Simulation summary

With rev-vdW-DF2, we obtain for the dissociation of adsorbed SiCl into adsorbed Cl and Si on the Ni/Si-terminated NiSi(111) surface (remark: not checked against measurements) a reaction energy E_rxn, non-interacting separate adsorbates of -0.37 eV.
With a collision-limit estimate on CCSD(T)//PBE0-D3(BJ), we obtain for the gas-phase reaction InH3(AsH3) → InH3 + AsH3 (remark: not checked against measurements; at the collision or kT/h limit) a log10 k∞ (s⁻¹), upper bound, 400 °C of 13.1.